crystal  case  functional  remark  result
SiH* on Ni(111)  0.85 nm² cell  optB88-vdW//rev-vdW-DF2  not checked against measurements; the surface itself rearranges  mean formation energy per adsorbate at 14.2 per nm², against SiH4(g) and H2(g) -0.74 eV
SiH overlayer on NiSi(111) with both Ni and Si exposed  1.16 nm² cell  rev-vdW-DF2  not checked against measurements  mean formation energy per adsorbate at 0.9 per nm², against SiH4(g) and H2(g) -1.02 eV; mean formation energy per adsorbate at 2.6 per nm², against SiH4(g) and H2(g) -1.02 eV; mean formation energy per adsorbate at 7.8 per nm², against SiH4(g) and H2(g) -0.48 eV; mean formation energy per adsorbate at 10.4 per nm², against SiH4(g) and H2(g) -0.41 eV; mean formation energy per adsorbate at 12.1 per nm², against SiH4(g) and H2(g) -0.32 eV